| formula | system | method | remark | result |
|---|---|---|---|---|
| vacuum-separated Hf0.5Zr0.5O2 (011) slab containing 8 cation layers and constructed from the monoclinic structure (space group P21/c) | alternating planes of hafnium and zirconium, uptake of 3 NH3 per 38 Å² cell on each face | r²SCAN on r²SCAN+rVV10 geometries | not checked against measurements; sensitive to the arrangement of H | size of the vacuum-level shift from one face to the other 0.07 eV |
| a free-standing (-101) film of 8 cation layers cut from monoclinic (P21/c) HfO2 | with 3 NH3 taken up on each face per 35 Å² cell | r²SCAN+rVV10 | not checked against measurements; some molecules are loosely bound and turn easily; sensitive to the arrangement of H | size of the vacuum-level shift from one face to the other 0.01 eV; ionisation energy minus that of the adsorbate-free film (taken from the bulk valence band edge, mean of both sides) -2.32 eV |